Compound	Space group	Functional	Bulk elastic modulus [GPa]	measured
rutile-type manganese(II) fluoride	-	DFT-r2SCAN	97	bulk modulus 85 GPa (rutile, 298 K, pressure derivative fixed at 4.2, high-pressure X-ray diffraction)
AgBiTeSe	F-43m	r2SCAN+rVV10	60	-
MAB phase Mn2AlB2	Cmmm	DFT-r2SCAN	138	-
NaTi2Se3	P63/mmc	DFT-r2SCAN	54	-
TiC6	P6/mmm	DFT-r2SCAN	237	-
Th5Pt4Cd	P4/m	DFT-r2SCAN	115	-
TaNb3Be4B4	P-6m2	DFT-r2SCAN	240	-
CuNiO2	Cmcm	r2SCAN+U	184	-